Computed values

When vanadium ditelluride (VTe2) (No. 187) is calculated with r2SCAN+rVV10, for the best-conducting or the mean polarisation, the photon energy at which the imaginary part of the interband dielectric function reaches 1 (highest-conductivity polarization or polarization average) is 0.37 eV.

We ran r2SCAN+rVV10, for the best-conducting or the mean polarisation on the thulium copper germanide TmCu2Ge2 (No. 139) and found that its photon energy at which the imaginary part of the interband dielectric function reaches 1 (highest-conductivity polarization or polarization average) is 0.36 eV.

When the strontium bismuth oxide Sr5Bi3O12 (No. 2) is calculated with r2SCAN, for the best-conducting or the mean polarisation, the photon energy at which the imaginary part of the interband dielectric function reaches 1 (highest-conductivity polarization or polarization average) is 1.49 eV and the ħω_p of the lowest plasmon (most conductive polarisation or polarisation average) is 0.78 eV.

When InGe2Te3 (Immm) is calculated with r2SCAN, for the best-conducting or the mean polarisation, the photon energy at which the imaginary part of the interband dielectric function reaches 1 (highest-conductivity polarization or polarization average) is 0.48 eV.

When Sr2Y3Te6 (C2/m) is calculated with r2SCAN+rVV10, for the best-conducting or the mean polarisation, the photon energy at which the imaginary part of the interband dielectric function reaches 1 (highest-conductivity polarization or polarization average) is 2.46 eV and the ħω_p of the lowest plasmon (most conductive polarisation or polarisation average) is 1.00 eV.

When the strontium indium oxide Sr4InO5 (No. 79) is calculated with r2SCAN+rVV10, for the best-conducting or the mean polarisation, the photon energy at which the imaginary part of the interband dielectric function reaches 1 (highest-conductivity polarization or polarization average) is 3.06 eV and the ħω_p of the lowest plasmon (most conductive polarisation or polarisation average) is 1.51 eV.

We ran r2SCAN, for the best-conducting or the mean polarisation on the potassium neodymium sulfide KNd2S3 (No. 194) and found that its photon energy at which the imaginary part of the interband dielectric function reaches 1 (highest-conductivity polarization or polarization average) is 1.52 eV and its ħω_p of the lowest plasmon (most conductive polarisation or polarisation average) is 1.36 eV.

When ZnGa5O8 (F-43m) is calculated with r2SCAN, for the best-conducting or the mean polarisation, the photon energy at which the imaginary part of the interband dielectric function reaches 1 (highest-conductivity polarization or polarization average) is 0.92 eV and the ħω_p of the lowest plasmon (most conductive polarisation or polarisation average) is 1.90 eV.